Computed values

formula & symmetry & system & method & result \\
\hline
As2Bi4OSe3 & Cm & - & MACE-MPA-0 (machine-learned potential) & lowest zone-centre optic mode frequency (negative when imaginary) 23.37 cm⁻¹ \\
MnNi3S4 & P-43m & -2.25% (110) biaxial strain & r²SCAN & lowest zone-centre optic mode frequency (negative when imaginary) 121.9 cm⁻¹ \\
Mg3Te4Zn & P-43m & - & r2SCAN+D3(BJ)-ATM & lowest zone-centre optic mode frequency (negative when imaginary) 56.49 cm⁻¹; average ε_∞ 5.570; long-wavelength index of refraction (isotropic average) 2.360; Δn (n_e − n_o) 0.000 \\
As2Cd2Ge2P2PbSn & P1 & - & r²SCAN & lowest zone-centre optic mode frequency (negative when imaginary) 37.02 cm⁻¹ \\
Al2As2N3P & Pmm2 & - & PET-OMAD-S (machine-learned potential) & lowest zone-centre optic mode frequency (negative when imaginary) 111.2 cm⁻¹ \\
COTa2 & P4/mmm & cell parameters taken from Zr2CO & HSE06 & lowest zone-centre optic mode frequency (negative when imaginary) -191.6 cm⁻¹ \\
Co3Cs2KSe6 & C2/m & -1.2% (100) biaxial strain & r²SCAN & lowest zone-centre optic mode frequency (negative when imaginary) 55.21 cm⁻¹ \\
Cd3HgSeTe3 & R3m & - & HSE06 & lowest zone-centre optic mode frequency (negative when imaginary) 22.17 cm⁻¹ \\
V2AlC MAX phase & P63/mmc & +3% uniaxial strain along [1-100] & PET-MAD-S 1.6 (machine-learned potential) & lowest zone-centre optic mode frequency (negative when imaginary) 105.6 cm⁻¹ \\
KNaO2Tl2 & Cm & - & MACE-MPA-0 (machine-learned potential) & lowest zone-centre optic mode frequency (negative when imaginary) 45.32 cm⁻¹ \\
Cd4Se2Te3Zn & Imm2 & - & GGA-PBEsol & lowest zone-centre optic mode frequency (negative when imaginary) 29.55 cm⁻¹ \\
AgHfVO5 & C2/c & - & GGA-PBEsol & lowest zone-centre optic mode frequency (negative when imaginary) -43.53 cm⁻¹; average ε_∞ 4.978; long-wavelength index of refraction (isotropic average) 2.231 \\